* a-GaZnO (Ga:Zn = 1:5), Zn atom (neighbours O at 1.88, 1.98 and 2.04 Å; H at 1.60 Å; nearest metal Zn at 2.79 Å; 1.6 Å from the defect) at an O vacancy holding one H (charge 0; as H on metal; the missing O was bonded to 4 Zn; nearest metals Zn at 1.7 Å, Zn at 2.1 Å, Zn at 2.2 Å, Zn at 2.7 Å and Ga at 3.2 Å): r2SCAN (remark: a learned potential made the glass; it may ionize in a larger cell; this form is never the stable one in HSE06) net s spin on the atom (in its PAW sphere) 0.014 electrons, net p spin on the atom (in its PAW sphere) 0.016 electrons, net d spin on the atom (in its PAW sphere) 0.002 electrons
* α-GeTe (R3m), Nb on Ge's site: r2SCAN+rVV10 with HSE06 band edges (remark: a charge may not be stable; this method missed its lab check) highest stable charge 2 e
* wurtzite aluminum nitride, Mg-for-Al substitution, charge 0, spin 1/2, about C3v symmetry, nucleus: Al with 4 N at 1.87 to 1.91 Å, 1.91 Å from the atom with the most spin, mean of 3 alike: DD-PBE0 on HSE06 geometries (remark: the isotropic part lacks core polarization) isotropic ²⁷Al hyperfine coupling a -25.6 MHz, axial ²⁷Al hyperfine coupling b (A∥ = a + 2b) 1.05 MHz
* amorphous SiO2 surface with an OH density of 4.1 nm⁻², reaction O-H* + Hf(OiPr)4 → O-Hf(OiPr)3* + iPrOH (Hf(OiPr)4 = tetraisopropoxohafnium) at a full inhibitor layer of acetic acid (bound by AcOH + OH* → C2H3O2* + H2O; 3.4 per nm²), at a gas pressure of 10 Pa, in a 1.45 nm² simulation cell: transition-state theory on r2SCAN+rVV10 (remark: not checked against measurements; from a constrained structure, not a true saddle; one patch of a glass that a learned potential made; the slab has a lower form; the true top may be higher; with estimated vibrations) Arrhenius activation energy of the reaction from the adsorbed state (250 °C) 0.86 eV, log10 of the prefactor of the reaction from the adsorbed state in s⁻¹ (250 °C) 14.0, log10 of the rate constant of the reaction from the adsorbed state in s⁻¹ (250 °C) 5.8, log10 of the reverse rate constant in s⁻¹ (250 °C) 8.9, log10 of the reaction probability per collision (250 °C) -2.1
* gas-phase dissociation c-C4H2F6⁻ (much stretched) → C4H2F5 (SMILES F[C]1CC(F)(F)C1(F)F) + F⁻, parent molecule: 1,1,2,2,3,3-hexafluorocyclobutane: ωB97M-V//ωB97X-D3(BJ) (remark: not checked against measurements; the ion is at best metastable) dissociation energy at 0 K 1.44 eV
* hafnium (Hf) (P6_3/mmc), W on a lattice site: optB86b-vdW on r2SCAN geometries (remark: not checked against measurements) solution energy (against bulk W) 1.29 eV
* the gas-phase ion-pair formation e⁻ + Ni(CO)2(OH2) → Ni(CO)(OH2)⁻ + CO⁺ + e⁻: PBE0-D3(BJ)//ωB97X-D3(BJ) (remark: not checked against measurements) thermochemical threshold energy at 0 K 14.93 eV
* reaction Ni(CH2CHCH2)(Cp)* + H* → Ni(CH2CHCH2)* + CpH* on Ni(111): r2SCAN+rVV10//rev-vdW-DF2 (remark: this method puts whole depositions too far uphill) reaction energy (each species adsorbed separately) -0.75 eV
* gaseous Sc(OMe), name: methoxoscandium: B2GP-PLYP-D3(BJ)//ωB97X-D3(BJ) (remark: not checked against measurements; spin-contaminated; not a one-electron transition, so may not be a spectrum's first strong band) vertical ionization energy 6.26 eV
* amorphous In-Ga-Zn-O (In:Ga:Zn = 2:2:1), O atom (bonded to 1 In, 1 Ga and 1 Zn; to 1 In, 1 Ga and 2 Zn without the defect; 3.08 Å from the defect) at interstitial H (charge -1; as H on metal; nearest metals Ga at 1.6 Å, Ga at 2.4 Å, Zn at 2.5 Å, Zn at 3.0 Å and In at 3.5 Å): r2SCAN (remark: not checked against measurements; a learned potential made the glass; usually not the lowest form at this charge; includes a lasting rearrangement of the glass; without the cell's charged background, about 0.2 eV higher per unit of positive charge; with the core hole its sign may differ) initial-state O 1s binding-energy shift (relative to its element's mean in the defect-free film) -0.40 eV, initial-state O 1s binding-energy shift (relative to the same atom without the defect) -0.43 eV
* monoclinic hafnia, defect pair of a Si-for-Hf substitution and a C-for-O substitution, charge +3, spin 1/2, on the O site with 3 Hf at a mean 2.08 Å, about C1 symmetry, nucleus: Hf with 6 O at 2.02 to 2.23 Å and 1 C at 2.71 Å, 2.71 Å from the atom with the most spin: HSE06 (remark: the isotropic part lacks core polarization) principal ¹⁷⁷Hf hyperfine value (smallest in size) -5.72 MHz, principal ¹⁷⁷Hf hyperfine value (middle in size) -19.0 MHz, principal ¹⁷⁷Hf hyperfine value (largest in size) -20.2 MHz
* Zn-substituted GaN (P63mc, Ga-site dopant fraction 2.78%, dopant concentration 1.2×10²¹ cm⁻³), neutral dopants in a periodic supercell, undoped r2SCAN lattice parameters, without SOC: TASK on r2SCAN geometries (remark: the same calculation in HSE06 missed its lab check) optical effective mass along c (undoped host with as many holes in rigid bands) 1.40 m_e, optical effective mass perpendicular to c (undoped host with as many holes in rigid bands) 1.39 m_e